Simulation summary

## Na2AgTlF6 (space group R3), neutral thallium-on-sodium antisite defect (site 2 of 2), 30-atom cell, from the pure elements
AM05 results
remark: doubtful: it includes the strain energy of another functional's geometry
formation energy: 2.34 eV